Simulation summary

rutile SnO2 (space group P42/mnm), In on Sn's site next to Nb on Sn's site, charge +1, spin 1/2, about Cs symmetry, nucleus: Sn with 6 O at 2.06 to 2.08 Å, 3.7 Å from the atom with the most spin | DD-PBE0 on HSE06 geometries (remark: the isotropic part lacks core polarization) | isotropic ¹¹⁹Sn hyperfine coupling constant A_iso: 12.0 MHz | ¹¹⁹Sn dipolar hyperfine coupling T (A∥ = a_iso + 2T): -0.45 MHz